1. Ba4Ag2Ga (space group R-3m, no. 166), Vac_Ba⁰ (5-fold site), 28-site supercell, all Δμ = 0 relative to the elemental phases: DFT (PBEsol) formation energy 1.37 eV
2. Sr10Bi4O3 (space group I4/mmm, no. 139), Bi_Sr⁰ (site 2 of 4), 34-site supercell, all Δμ = 0 relative to the elemental phases: optB88-vdW (remark: doubtful: it includes the strain energy of another functional's geometry) formation energy -0.35 eV
3. MgSn4ZnO6, Zn_Sn⁰ (site 2 of 4) in a sheet, 36-site supercell, all Δμ = 0 relative to the elemental phases: DFT (r2SCAN) formation energy 0.27 eV
4. La6P3As2Bi (space group C2/m, no. 12), Bi_i⁰, 36-site supercell, all Δμ = 0 relative to the elemental phases: PET-OMat-S (machine-learned potential) formation energy 2.58 eV
5. Mg2Rh2Si (space group P4/mbm, no. 127), Vac_Rh⁰, 40-site supercell, all Δμ = 0 relative to the elemental phases: MS2 (remark: doubtful: it includes the strain energy of another functional's geometry) formation energy 2.03 eV
6. MgY4Te5 (space group I4/m, no. 87), Vac_Y⁰, 30-site supercell, all Δμ = 0 relative to the elemental phases: DFT (PBEsol) formation energy 0.69 eV
7. TiSbSe4, neutral Se vacancy (next to 1 Sb and 2 Ti) in a sheet, 36-atom cell, from the pure elements: PET-MAD-S 1.6 (machine-learned potential) formation energy 0.66 eV
8. BaInO3 (space group Pm-3m, no. 221), Ba_In⁰, 35-site supercell, all Δμ = 0 relative to the elemental phases: DFT (r2SCAN) formation energy 1.53 eV
9. V6RhGa (space group Pm-3, no. 200), Va_V⁰, 32-site supercell, all Δμ = 0 relative to the elemental phases: hybrid DFT (HSE06) (remark: doubtful: it includes the strain energy of another functional's geometry) formation energy 2.89 eV
10. Y2PdAuAl4 (space group Amm2, no. 38), Y_Al⁰ (5-fold site), 32-site supercell, all Δμ = 0 relative to the elemental phases: hybrid DFT (HSE06) (remark: doubtful: it includes the strain energy of another functional's geometry) formation energy 1.76 eV
11. La4GaSb (space group C2/c, no. 15), La_Sb⁰, 24-site supercell, all Δμ = 0 relative to the elemental phases: mBEEF (remark: doubtful: it includes the strain energy of another functional's geometry) formation energy 3.07 eV
12. SrMnTeO6 (space group P312, no. 149), H_i⁰, 27-site supercell, all Δμ = 0 relative to the elemental phases: r²SCAN+rVV10 formation energy 0.54 eV
13. Cd2Hg3STe4 (space group Cm, no. 8), Vac_Hg⁰ (site 1 of 3), 30-site supercell, all Δμ = 0 relative to the elemental phases: DFT (PBEsol) formation energy 1.40 eV
14. GeSi5 (space group P6_3mc, no. 186), Vac_Si⁰ (site 4 of 5), Ge-rich limit, 48-atom supercell: DFT (r2SCAN) (remark: doubtful: the cell, or its vacuum, may be too small for this result) formation energy 2.95 eV
15. Ru2GeSn (space group P4/mmm, no. 123), Sn_Ge⁰, 32-site supercell, all Δμ = 0 relative to the elemental phases: optB88-vdW (remark: doubtful: it includes the strain energy of another functional's geometry) formation energy 1.24 eV
16. Pd2Sn (space group P-62m, no. 189), Vac_Pd⁰ (12-fold site), Sn-rich limit, 27-atom supercell: MACE-MPA-0 (machine-learned potential) formation energy 0.11 eV
17. La5Ge2Te (space group Fmmm, no. 69), Vac_Te⁰, 32-site supercell, all Δμ = 0 relative to the elemental phases: DFT (PBEsol) formation energy 4.12 eV
18. YRhAu2 (space group P4/mmm, no. 123), B_i⁰, 32-site supercell, all Δμ = 0 relative to the elemental phases: hybrid DFT (HSE06) (remark: doubtful: it includes the strain energy of another functional's geometry) formation energy 1.20 eV
19. MgNi6Ga8 (space group R-3, no. 148), Ni_i⁰, 30-site supercell, all Δμ = 0 relative to the elemental phases: DFT (LDA) (remark: doubtful: it includes the strain energy of another functional's geometry) formation energy -0.41 eV
20. Ba3Ti2SnO9 (space group P-3m1, no. 164), Vac_O⁰ (next to 2 Ti), 30-site supercell, all Δμ = 0 relative to the elemental phases: DFT (PBEsol) formation energy 5.81 eV
21. NbAlC (space group P4/nmm, no. 129), Vac_C⁰, 48-site supercell, all Δμ = 0 relative to the elemental phases: DFT (PBEsol) (remark: doubtful) formation energy 0.25 eV
22. Sn2Ge13Si (space group P3m1), neutral Sn-on-Ge antisite (site 9 of 13), 48-atom cell, from the pure elements: DFT (r2SCAN) formation energy 0.17 eV
23. RhTaO4 (space group P2/c, no. 13), Vac_O⁰ (next to 1 Rh and 2 Ta), 48-site supercell, all Δμ = 0 relative to the elemental phases: DFT (PBEsol) formation energy 4.68 eV
24. Zn7S5SeTe (space group R3m, no. 160), Vac_S⁰ (site 5 of 5), 42-site supercell, all Δμ = 0 relative to the elemental phases: r²SCAN+D3(BJ) (remark: doubtful: it includes the strain energy of another functional's geometry) formation energy 4.36 eV
25. wurtzite CdTe (space group P6_3mc, no. 186), Cu_i⁰, Te-rich limit, 36-atom supercell: DFT (r2SCAN) (remark: doubtful) formation energy 2.01 eV
26. InGa6AlN8 (space group F-43m, no. 216), In_i⁰, 32-site supercell, all Δμ = 0 relative to the elemental phases: DFT (r2SCAN) formation energy 9.97 eV
27. HfTiSe3Te (space group Pm, no. 6), Vac_Hf⁰, 24-site supercell, all Δμ = 0 relative to the elemental phases: PET-OMAD-S (machine-learned potential) (remark: doubtful: it includes the strain energy of another functional's geometry) formation energy 5.44 eV
28. In8As3Sb5 (space group R3m, no. 160), Vac_In⁰ (site 2 of 8), 48-site supercell, all Δμ = 0 relative to the elemental phases: r²SCAN+D3(BJ)-ATM (remark: doubtful: it includes the strain energy of another functional's geometry) formation energy 2.70 eV
29. Cd4Zn4S7Te (space group Pm), neutral Te-on-Cd antisite (site 4 of 4), 32-atom cell, from the pure elements: hybrid DFT (HSE06) (remark: doubtful: it includes the strain energy of another functional's geometry) formation energy 3.47 eV
30. Pt6AgIn (space group P4/mmm, no. 123), Vac_In⁰, 32-site supercell, all Δμ = 0 relative to the elemental phases: r²SCAN+SOC formation energy 2.52 eV
31. MgTaRh2 (space group I4/mmm, no. 139), Vac_Mg⁰, 32-site supercell, all Δμ = 0 relative to the elemental phases: DFT (r2SCAN) formation energy 1.98 eV
32. Bi3NbO7 (space group C2221), neutral Bi-on-Nb antisite, 44-atom cell, from the pure elements: rMS-RPBEl (remark: doubtful: it includes the strain energy of another functional's geometry) formation energy 7.28 eV